DFT results

compound  space group  case  functional  result
InLaTe  P4/nmm  -  PET-OMat-S (machine-learned potential)  C44 17.75 GPa; Poisson's ratio (Hill) 0.299; longitudinal acoustic velocity (polycrystalline average) 3.163 km/s; vt (polycrystal) 1.693 km/s; θD from elastic constants 178.4 K
BeTe  F-43m  +0.5% uniaxial strain along [001]  PBEsol  average volume per atom 22.1 Å³ per atom